Calculated properties

Compound & System & Method & Remark & Shortest axis of the pseudocubic unit cell [angstrom] & Intermediate pseudocubic lattice parameter [angstrom] & Longest edge of the pseudocubic cell [angstrom] \\
\hline
antipolar Pbca phase of ZrO2 with Y substituted on 6.25% of the cation sites and 1.56% of the O sites vacant for charge compensation & -3% biaxial strain relative to the polar phase's (001) plane, lowest-energy orientation for this phase, one Zr30Y2O63 SQS cell & DFT (LDA) & not checked against measurements & 4.881 & 5.064 & 5.273 \\
antipolar orthorhombic (Pbca) ZrO2 with La on 6.25% of the cation sites, Si on 3.12% of the cation sites and compensating vacancies on 1.56% of the O sites & stress-free, one quasi-random Zr29La2SiO63 cell & r2SCAN+rVV10 & not checked against measurements & 5.078 & 5.131 & 5.271 \\
strontium-doped HfO2 in the polar Pca2_1 phase, Sr on 3.12% of cation sites with compensating V_O on 1.56% of O sites & 0% biaxial strain relative to the polar phase's (001) plane, lowest-energy orientation for this phase, one Hf31SrO63 SQS cell & DFT (LDA) & not checked against measurements & 4.982 & 5.020 & 5.193 \\
antipolar Pbca phase of HfO2 with Sc substituted on 6.25% of the cation sites and 1.56% of the O sites vacant for charge compensation & -3% biaxial strain relative to the polar phase's (001) plane, lowest-energy orientation for this phase, one Hf30Sc2O63 SQS cell & DFT (LDA) & not checked against measurements & 4.827 & 5.019 & 5.220 \\
antipolar o-Hf0.5Zr0.5O2 (Pbca) with Ti substituted at 9.38% of the cation sites & unstressed, disorder represented by a single Zr15Hf14Ti3O64 quasirandom cell & DFT (PBEsol) & not checked against measurements & 4.977 & 5.037 & 5.208 \\
monoclinic (P21/c) HfO2 with Al on 12.5% of the cation sites, Ce on 6.25% of the cation sites and compensating vacancies on 3.12% of the O sites & stress-free, one quasi-random Hf26Al4Ce2O62 cell & DFT (LDA) & not checked against measurements & 5.039 & 5.087 & 5.227 \\
tetragonal (P42/nmc) ZrO2 with Ba on 3.12% of the cation sites and compensating vacancies on 1.56% of the O sites & clamped to the polar phase's (111) plane at +3% biaxial strain, in its own lowest orientation, one quasi-random Zr31BaO63 cell & r2SCAN+rVV10 & not checked against measurements; the tetragonal cell is distorted, and is tetragonal only on average & 5.146 & 5.198 & 5.257 \\
Al,Nb co-doped antipolar orthorhombic Pbca ZrO2 with 12.5% Al and 12.5% Nb on the cation sites & unstressed, disorder represented by a single Zr24Al4Nb4O64 quasirandom cell & DFT (LDA) & not checked against measurements & 4.916 & 4.981 & 5.146 \\
monoclinic (P21/c) HfO2 with Be on 3.12% of the cation sites and compensating vacancies on 1.56% of the O sites & clamped to the polar phase's (111) plane at 0% biaxial strain, in its own lowest orientation, one quasi-random Hf31BeO63 cell & DFT (r2SCAN) & not checked against measurements; the monoclinic phase is strongly distorted & 5.064 & 5.163 & 5.398 \\
charge-compensated Co-doped tetragonal HfO2 (P42/nmc) with Co on 6.25% of cation sites and vacancies on 3.12% of O sites & unstressed, disorder represented by a single Hf30Co2O62 quasirandom cell & DFT (r2SCAN) & not checked against measurements; the tetragonal cell is distorted, and is tetragonal only on average & 5.069 & 5.073 & 5.159 \\
antipolar orthorhombic (Pbca) Hf0.5Zr0.5O2 with Al on 12.5% of the cation sites, Ti on 6.25% of the cation sites and compensating vacancies on 3.12% of the O sites & stress-free, one quasi-random Hf13Zr13Al4Ti2O62 cell & DFT (r2SCAN) & not checked against measurements & 5.020 & 5.032 & 5.166 \\
polar orthorhombic (Pca21) HfO2 & clamped to the polar phase's (101) plane at -2% biaxial strain, in its own lowest orientation & DFT (r2SCAN) & not checked against measurements & 4.929 & 5.054 & 5.244 \\
tetragonal (P42/nmc) Hf0.5Zr0.5O2 with Be on 3.12% of the cation sites and compensating vacancies on 1.56% of the O sites & clamped to the polar phase's (111) plane at +2% biaxial strain, in its own lowest orientation, one quasi-random Zr16Hf15BeO63 cell & r2SCAN+rVV10 & not checked against measurements; the tetragonal cell is distorted, and is tetragonal only on average & 5.076 & 5.128 & 5.196 \\
m-phase HfO2 (P21/c), Sc dopant at 6.25% of cation sites, O vacancies at 1.56% (charge-compensating) and 1.56% (uncompensated) of O sites & unstressed, disorder represented by a single Hf30Sc2O62 quasirandom cell & DFT (PBEsol) & not checked against measurements & 5.099 & 5.166 & 5.265 \\
tetragonal (P42/nmc) Hf0.5Zr0.5O2 with uncompensated vacancies on 3.12% of the O sites & clamped to the polar phase's (111) plane at +2% biaxial strain, in its own lowest orientation, one quasi-random Hf16Zr16O62 cell & DFT (r2SCAN) & not checked against measurements; the tetragonal cell is distorted, and is tetragonal only on average & 5.098 & 5.109 & 5.238 \\
P42/nmc ZrO2 containing 6.25 cation% Si and non-compensating O vacancies on 3.12% of the O sublattice & unstressed, disorder represented by a single Zr30Si2O62 quasirandom cell & r2SCAN+rVV10 & not checked against measurements & 5.058 & 5.067 & 5.170 \\
tetragonal (P42/nmc) HfO2 with Zr on 25% of the cation sites, with the dopants filling adjacent cation planes in turn, normal to the polar phase's c axis & stress-free, Hf24Zr8O64 cell & hybrid DFT (HSE06) & - & 5.062 & 5.062 & 5.190 \\
Si-doped m-HfO2 (P21/c), 6.25 cat% Si & +1% biaxial strain relative to the polar phase's (001) plane, lowest-energy orientation for this phase, one Hf30Si2O64 SQS cell & r2SCAN+rVV10 & not checked against measurements & 5.037 & 5.127 & 5.323 \\
Ge-doped t-Hf0.5Zr0.5O2 (P42/nmc, 9.38% Ge on cation sites) & unstressed, disorder represented by a single Zr15Hf14Ge3O64 quasirandom cell & DFT (PBEsol) & not checked against measurements & 5.039 & 5.044 & 5.195 \\
antipolar orthorhombic (Pbca) HfO2 with Ca on 3.12% of the cation sites, compensating vacancies on 1.56% of the O sites and uncompensated vacancies on 1.56% of the O sites & stress-free, one quasi-random Hf31CaO62 cell & DFT (r2SCAN) & not checked against measurements & 5.007 & 5.076 & 5.230 \\
Ti-doped t-HfO2 (P42/nmc, 12.5% Ti on cation sites) & 0% biaxial strain relative to the polar phase's (111) plane, lowest-energy orientation for this phase, one Hf28Ti4O64 SQS cell & DFT (LDA) & not checked against measurements; the tetragonal cell is distorted, and is tetragonal only on average & 4.985 & 5.013 & 5.149 \\
charge-compensated Gd-doped tetragonal Hf0.5Zr0.5O2 (P42/nmc) with Gd on 12.5% of cation sites and vacancies on 3.12% of O sites & unstressed, disorder represented by a single Hf14Zr14Gd4O62 quasirandom cell & DFT (LDA) & not checked against measurements; the tetragonal cell is distorted, and is tetragonal only on average; nearer to cubic than to tetragonal & 5.074 & 5.082 & 5.085 \\
charge-compensated Ba-doped tetragonal Hf0.5Zr0.5O2 (P42/nmc) with Ba on 3.12% of cation sites and vacancies on 1.56% of O sites & 0% biaxial strain relative to the polar phase's (001) plane, lowest-energy orientation for this phase, one Zr16Hf15BaO63 SQS cell & DFT (PBEsol) & not checked against measurements; the tetragonal cell is distorted, and is tetragonal only on average & 5.037 & 5.115 & 5.262 \\
charge-compensated Ca-doped tetragonal HfO2 (P42/nmc) with Ca on 3.12% of cation sites and vacancies on 1.56% of O sites & +2% biaxial strain relative to the polar phase's (111) plane, lowest-energy orientation for this phase, one Hf31CaO63 SQS cell & DFT (PBEsol) & not checked against measurements; the tetragonal cell is distorted, and is tetragonal only on average & 5.083 & 5.100 & 5.193 \\
gadolinium-doped Hf0.5Zr0.5O2 in the polar Pca2_1 phase, Gd on 6.25% of cation sites with compensating V_O on 1.56% of O sites & -2% biaxial strain relative to the polar phase's (001) plane, lowest-energy orientation for this phase, one Hf15Zr15Gd2O63 SQS cell & DFT (r2SCAN) & not checked against measurements & 4.969 & 5.178 & 5.306 \\
antipolar orthorhombic Pbca Hf0.25Zr0.75O2 with an uncompensated oxygen-vacancy concentration of 6.25% of O sites & unstressed, disorder represented by a single Zr24Hf8O60 quasirandom cell & DFT (PBEsol) & not checked against measurements & 5.018 & 5.019 & 5.240 \\
tetragonal HfO2 (P42/nmc) in which lanthanum takes 6.25% of the metal sites by successively filling neighboring metal planes normal to the polar phase's c axis and is compensated by vacancies at 1.56% of the oxygen positions & variable-cell relaxation to zero stress, Hf30La2O63 supercell & r2SCAN+rVV10 & not checked against measurements; the tetragonal cell is distorted, and is tetragonal only on average & 5.097 & 5.108 & 5.156 \\
Ce-doped m-Hf0.5Zr0.5O2 (P21/c), 6.25 cat% Ce & -2% biaxial strain relative to the polar phase's (001) plane, lowest-energy orientation for this phase, one Hf15Zr15Ce2O64 SQS cell & r2SCAN+rVV10 & not checked against measurements & 4.965 & 5.165 & 5.372 \\
charge-compensated Sm-doped tetragonal HfO2 (P42/nmc) with Sm on 12.5% of cation sites and vacancies on 3.12% of O sites & unstressed, disorder represented by a single Hf28Sm4O62 quasirandom cell & r2SCAN+rVV10 & not checked against measurements; the tetragonal cell is distorted, and is tetragonal only on average; nearer to cubic than to tetragonal & 5.115 & 5.134 & 5.134 \\
HfO2 with the monoclinic P21/c structure, Mg acceptors on 3.12% of the cation sublattice, O-site vacancies (1.56%) providing charge compensation & +3% biaxial strain relative to the polar phase's (111) plane, lowest-energy orientation for this phase, one Hf31MgO63 SQS cell & DFT (r2SCAN) & not checked against measurements & 4.978 & 5.143 & 5.326 \\
Y,Ce-codoped t-HfO2 (P42/nmc) with 12.5% Y and 6.25% Ce on the cation sublattice and 3.12% of O sites vacant for charge compensation & unstressed, disorder represented by a single Hf26Y4Ce2O62 quasirandom cell & DFT (r2SCAN) & the tetragonal cell is distorted, and is tetragonal only on average & 5.124 & 5.149 & 5.216 \\
antipolar orthorhombic (Pbca) ZrO2 with Si on 6.25% of the cation sites & clamped to the polar phase's (001) plane at -1% biaxial strain, in its own lowest orientation, one quasi-random Zr30Si2O64 cell & DFT (PBEsol) & not checked against measurements & 4.988 & 5.063 & 5.237 \\